Compound, Space group, Theory, Result, experiment
KCoSnO4, "P2/m, no. 10", r2SCAN+U shifted to the HSE06 gap, index of refraction at 589 nm for light polarized perpendicular to the ab-plane 1.80; refractive index na at 589 nm 1.97; index of refraction for b-polarized light (589 nm) 2.03, -
Sr3PaPu2N6, C2/m, r2SCAN, computed bandgap 0.00 eV, -
SrCaRhCu, Amm2, r2SCAN, average QTAIM charge of Sr 1.24 e; average QTAIM charge of Ca 1.30 e; average QTAIM charge of Rh -1.62 e; average QTAIM charge of Cu -0.92 e, -
Hf5Fe3, P4/mmm, r2SCAN, mean atoms-in-molecules (AIM) basin volume for Hf 17.1 Å^3; mean atoms-in-molecules (AIM) basin volume for Fe 18.0 Å^3, -
In2HfF6, "C2/m, no. 12", r2SCAN + spin-orbit coupling, spin splitting ΔEVB 0.00 meV; VB spin-splitting coefficient α 0.00 eV Å; SOC-induced conduction-band spin splitting 0.00 meV; conduction band spin splitting parameter αc 0.00 eV Å, -
Cs4NaHg3F12, "Im-3m, no. 229", r2SCAN, average QTAIM charge of Cs 0.92 e; average QTAIM charge of Na 0.91 e; average QTAIM charge of Hg 1.39 e; average QTAIM charge of F -0.73 e, -
CsCrP2Se6S, "C2, no. 5", r2SCAN+rVV10, splitting between the top valence band and the next same-spin band 0.07 eV, -
LaPd4In6, "P-6m2, no. 187", r2SCAN, mean atoms-in-molecules (AIM) basin volume for La 24.4 Å^3; mean atoms-in-molecules (AIM) basin volume for Pd 21.2 Å^3; mean atoms-in-molecules (AIM) basin volume for In 20.1 Å^3, -
Pd3Au2Zn2, "C2/m, no. 12", r2SCAN, volume per atom 15.3 Å³ per atom, -
FrCo5Se8, "C2/m, no. 12", HSE06, "computed smallest direct band-gap energy Eg,dir 0.84 eV; computed band gap with SOC 0.31 eV; computed lowest direct energy gap with spin–orbit effects 0.73 eV", -
YPt7Ge2, "I4/mmm, no. 139", r2SCAN, first-neighbor distance r(Pt–Ge) 2.50 Å; first-neighbor distance r(Y–Pt) 2.87 Å, -
MgZrPt4Zn2, "P4/mmm, no. 123", r2SCAN, average QTAIM charge of Mg 1.64 e; average QTAIM charge of Zr 1.87 e; average QTAIM charge of Pt -1.14 e; average QTAIM charge of Zn 0.52 e, -
ScHf2Al2, "P4/mbm, no. 127", r2SCAN, net spin magnetisation including spin-orbit coupling 0.36 μB per formula unit, -
TlCl, "Cmcm, no. 63", r2SCAN+rVV10, conduction-band effective mass 0.35 m0, "TlCl (phase not stated): electron mass = 0.551 m_e (polaron mass, at 5 K or lower, cyclotron resonance)"
Ti5Ga11, "P4mm, no. 99", r2SCAN, Ti 3d projected DOS at the Fermi level (states/eV per Ti atom) 0.72; Ga 4s projected DOS at the Fermi level (states/eV per Ga atom) 0.021; Ga 4p projected DOS at the Fermi level (states/eV per Ga atom) 0.091, -
Ag2Cr2VS6, C2/m, r2SCAN, conduction-band effective mass 4.00 m0, -